Computed values

Q: What does MACE-MPA-0 (machine-learned potential) give for Ti3GeAs4O2 in P1 (remark: doubtful: the cell and its end members may not have kept one structure)?
A: The energy of mixing ΔE_mix (reference states: Ge2As2O and Ti2As2O, both in space group Cmc21) is 37.25 meV/atom.